Computed values

Q: What does vdW-DF-cx give for yttrium orthoaluminate (YAlO3) (I4/mcm)?
A: The calculated band gap is 3.65 eV.

Task: estimate the MACE-MPA-0 (machine-learned potential) result for LaMn2Ge2C (P4/mmm).
Answer: shear modulus (Hill average) 56.61 GPa, Young's modulus (Hill average) 143.1 GPa, elastic constant C11 225.6 GPa, elastic constant C12 77.41 GPa, elastic constant C13 66.16 GPa and elastic constant C33 106.4 GPa

Task: estimate the LDA result for CdGeSe2 (P-6m2) (remark: doubtful: it includes the strain energy of another functional's geometry).
Answer: energy of formation -0.09 eV per atom

Task: estimate the PBEsol result for Al3Cu (Pm-3m).
Answer: calculated band gap 0.00 eV

Q: What does LDA (VWN) give for BaHfNi4Al6 (P6/mmm)?
A: The density of states within about 0.4 eV of the Fermi level is 0.586 states/eV per atom.

Task: estimate the PBEsol result for ZrTaTi2Si4 (Pmmm).
Answer: energy of formation -0.53 eV per atom

Q: What does PBEsol give for NiPd (P4/nmm)?
A: The Drude plasma energy (in the basal plane) is 6.236 eV, the Drude plasma energy (along c) is 5.478 eV, the resistivity times mean free path, ρλ (mean over directions) is 6.523 10⁻¹⁶ Ω m², the resistivity times mean free path, ρλ (in the basal plane) is 5.795 10⁻¹⁶ Ω m², the resistivity times mean free path, ρλ (along c) is 8.712 10⁻¹⁶ Ω m² and the Poisson's ratio (Hill average) is 0.335.

Task: estimate the PBEsol result for TiNbN2 (R-3m).
Answer: energy of formation -1.60 eV per atom

Task: estimate the PBE result for Nb3VCN3 (Pmm2) (-1% uniaxial deformation along [010]).
Answer: volume 10.4 Å³ per atom

Q: What does WC give for Zr2TiGeO8 (Cm) (+2% biaxial strain in the (100) plane)?
A: The calculated smallest direct gap is 3.499 eV.

Q: What does vdW-DF-cx give for Ta3VO10 (Pm) ((001)-plane biaxial strain: +3.6%, cell clamped out of plane) (remark: doubtful)?
A: The hole mass (harmonic mean over directions) is 2.963 m_e.

Task: estimate the r2SCAN result for Ba3HfTi2O9 (Pmm2) (-0.8% uniaxial deformation along [010]).
Answer: lattice constant a 4.069 Å, lattice constant b 11.97 Å, lattice constant c 4.144 Å, density 6.828 g/cm³, mean distance to the nearest neighbour 2.121 Å and shortest distance from O to its first shell of neighbours 1.833 Å

Task: estimate the PBEsol result for ScGaAl2N4 (P3m1) (biaxial ε∥ = +0.75%, (0001) plane).
Answer: volume 11.7 Å³ per atom

Q: What does r2SCAN give for Ba3P4 (Fdd2)?
A: The calculated smallest direct gap is 0.682 eV.

Q: What does PBE give for Nb2WCN2 (P3m1) (+0.8% uniaxial strain along [0001])?
A: The volume is 10.9 Å³ per atom.

Task: estimate the r2SCAN result for Pb3In2O6 (I4/mmm).
Answer: hole mass (harmonic mean over directions) 1.383 m_e